According to rev-vdW-DF2, an ordered monolayer of the carboxylic acid C13H23F3O2 (R-COOH → RCOO* + ½ H2, R = 12,12,12-trifluorododecyl) on unmodified gold (111) (3.92 molecules/nm², 2 per cell) (remark: this kind of calculation missed its lab check; without the herringbone reconstruction) has a film thickness from the topmost atom of the uncoated substrate to the topmost atom of the monolayer, ignoring hydrogen of 15.0 Å.

According to rev-vdW-DF2, an ordered monolayer of the phosphonic acid C4H11O3P (R-PO(OH)2 → RPO3H* + H*, R = butyl, H* on a surface anion) on bare tetragonal SrTiO3(001), TiO2-ended (4.95 molecules/nm², 3 per cell) (remark: this kind of calculation missed its lab check; a proton has passed between the heads, so the equation gives their average form) has a film thickness from the topmost atom of the uncoated substrate to the topmost atom of the monolayer, ignoring hydrogen of 7.9 Å.

At the rev-vdW-DF2 level, an ordered monolayer of the sulfonic acid C18H38O3S (R-SO3H → RSO3* + ½ H2, R = octadecyl) on unmodified platinum (111) (4.28 molecules/nm², 2 per cell) (remark: this kind of calculation missed its lab check; includes a rearrangement of the surface) shows a film thickness from the topmost atom of the uncoated substrate to the topmost atom of the monolayer, ignoring hydrogen of 20.2 Å.

According to rev-vdW-DF2, an ordered monolayer of the thiol C6H6S (R-SH → RS* + ½ H2, R = phenyl) on bare W(110) (4.04 molecules per nm², 2 per cell) (remark: this kind of calculation missed its lab check; a ring has leant over, and binds through its carbons) has a film thickness from the topmost atom of the uncoated substrate to the topmost atom of the monolayer, ignoring hydrogen of 5.0 Å.

At the rev-vdW-DF2 level, an ordered monolayer of the carboxylic acid C7H6O2 (R-COOH → RCOO* + ½ H2, R = phenyl) on bare Pd(111) (5.09 molecules per nm², 2 per cell) (remark: this kind of calculation missed its lab check; r2SCAN+rVV10's magnetism here may be an artefact; without spin, though the layer may be magnetic) shows a film thickness from the topmost atom of the uncoated substrate to the topmost atom of the monolayer, ignoring hydrogen of 6.9 Å.

According to rev-vdW-DF2, an ordered monolayer of the phosphonic acid C4H11O3P (R-PO(OH)2 → RPO3H* + ½ H2, R = butyl) on unmodified titanium (0001) (3.37 molecules/nm², 1 per cell) (remark: this kind of calculation missed its lab check; r2SCAN+rVV10's magnetism here may be an artefact; a packing that reacted further is lower, so the layer may not last; without spin, though the layer may be magnetic) has a film thickness from the topmost atom of the uncoated substrate to the topmost atom of the monolayer, ignoring hydrogen of 6.2 Å.

At the rev-vdW-DF2 level, an ordered monolayer of the phosphonic acid C11H26NO3P (R-PO(OH)2 → RPO3H* + H*, R = 11-aminoundecyl, H* on a surface anion) on clean rutile TiO₂ (110) surface (5.23 molecules/nm², 2 per cell) (remark: this kind of calculation missed its lab check; sensitive to the slab's thickness; not every molecule is bonded to the surface; protons moved, so the layer isn't quite the equation's product) shows a film thickness from the topmost atom of the uncoated substrate to the topmost atom of the monolayer, ignoring hydrogen of 16.5 Å.

At the rev-vdW-DF2 level, an ordered monolayer of the amine C18H39N (R-NH2 → RNH2*, R = octadecyl) on unfunctionalized MgO(100) (4.55 molecules/nm², 2 per cell) (remark: this kind of calculation missed its lab check) shows a film thickness from the topmost atom of the uncoated substrate to the topmost atom of the monolayer, ignoring hydrogen of 20.1 Å.

At the rev-vdW-DF2 level, an ordered monolayer of the phosphonic acid C10H6F17O3P (R-PO(OH)2 → RPO3H* + ½ H2, R = 1H,1H,2H,2H-perfluorodecyl) on bare WC(0001), ending in W (3.42 molecules/nm², 1 per cell) (remark: this kind of calculation missed its lab check) shows a film thickness from the topmost atom of the uncoated substrate to the topmost atom of the monolayer, ignoring hydrogen of 15.0 Å.

According to rev-vdW-DF2, an ordered monolayer of the carboxylic acid C12H25NO2 (R-COOH → RCOO* + H*, R = 11-aminoundecyl, H* on a surface anion) on bare AlN(10-10) (4.32 molecules per nm², 2 per cell) (remark: this kind of calculation missed its lab check) has a film thickness from the topmost atom of the uncoated substrate to the topmost atom of the monolayer, ignoring hydrogen of 14.2 Å.

At the rev-vdW-DF2 level, an ordered monolayer of the thiol C18H38S (R-SH → RS* + ½ H2, R = octadecyl) on unmodified nickel (111) (5.5 molecules/nm², 2 per cell) (remark: this kind of calculation missed its lab check) shows a film thickness from the topmost atom of the uncoated substrate to the topmost atom of the monolayer, ignoring hydrogen of 23.3 Å.

According to rev-vdW-DF2, an ordered monolayer of the sulfonic acid C10H5F17O3S (R-SO3H → RSO3* + H*, R = 1H,1H,2H,2H-perfluorodecyl, H* on a surface anion) on clean rutile SnO₂ (110) surface (1.86 molecules/nm², 2 per cell) (remark: this kind of calculation missed its lab check; sensitive to the slab's thickness) has a film thickness from the topmost atom of the uncoated substrate to the topmost atom of the monolayer, ignoring hydrogen of 8.6 Å.

According to rev-vdW-DF2, an ordered monolayer of the thiol C6H5F9S (R-SH → RS* + ½ H2, R = 1H,1H,2H,2H-perfluorohexyl) on unmodified rhodium (111) (2.68 molecules/nm², 1 per cell) (remark: this kind of calculation missed its lab check) has a film thickness from the topmost atom of the uncoated substrate to the topmost atom of the monolayer, ignoring hydrogen of 7.7 Å.